We ran optB88-vdW//rev-vdW-DF2 on the reaction 4 Al(C2H5)3(g) + TiCl4(g) → Ti(s) + 4 Al(C2H5)2Cl(g) + 4 C2H4(g) + 2 H2(g) (remark: this method missed its lab check, putting depositions too far uphill) and found that its ΔrG at 200 °C, pi = 1 bar for every gas is -0.17 eV, its ΔrG at 300 °C, pi = 1 bar for every gas is -0.83 eV and its ΔrG at 400 °C, pi = 1 bar for every gas is -1.48 eV.
We ran rev-vdW-DF2 on the reaction RuCp2(g) + CH3CH(CH3)OH(g) → Ru(s) + 2 CpH(g) + CH3C(CH2)OH(g) (remark: this method missed its lab check, putting depositions too far uphill) and found that its ΔrG at 300 °C, pi = 1 bar for every gas is 0.02 eV and its ΔrG at 400 °C, pi = 1 bar for every gas is -0.17 eV.
We ran r2SCAN+rVV10//rev-vdW-DF2 on the reaction 1/2 [RhCl(PF3)2]2(g) + 4/3 Al(CH3)3(g) → RhAl(s) + 1/3 AlCl3(g) + 2 PF3(g) + 4 CH3(g) (remark: this method missed its lab check, putting depositions too far uphill) and found that its ΔrG at 400 °C, pi = 1 bar for every gas is -0.04 eV.
When the reaction 1/2 [RhCl(CO)2]2(g) + 1/6 (CH3)2NNH2(g) → Rh(s) + 1/3 HCN(g) + 2 CO(g) + HCl(g) is calculated with rev-vdW-DF2 (remark: this method missed its lab check, putting depositions too far uphill), the ΔrG at 200 °C, pi = 1 bar for every gas is 0.14 eV, the ΔrG at 300 °C, pi = 1 bar for every gas is -0.24 eV and the ΔrG at 400 °C, pi = 1 bar for every gas is -0.61 eV.
When the reaction 6 Al(C2H5)3(g) + 1/2 [ScCl3]2(g) → Al3Sc(s) + 3 Al(C2H5)2Cl(g) + 12 C2H4(g) + 6 H2(g) is calculated with optB88-vdW//rev-vdW-DF2 (remark: this method missed its lab check, putting depositions too far uphill), the ΔrG at 200 °C, pi = 1 bar for every gas is 0.29 eV.
We ran r2SCAN+rVV10//rev-vdW-DF2 on the reaction Ni(PF3)4(g) + SiH3N(CH3)2(g) → NiSi(s) + 4 PF3(g) + CH3NCH2(g) + 2 H2(g) (remark: this method missed its lab check, putting depositions too far uphill) and found that its ΔrG at 200 °C, pi = 1 bar for every gas is -0.79 eV, its ΔrG at 300 °C, pi = 1 bar for every gas is -1.51 eV and its ΔrG at 400 °C, pi = 1 bar for every gas is -2.22 eV.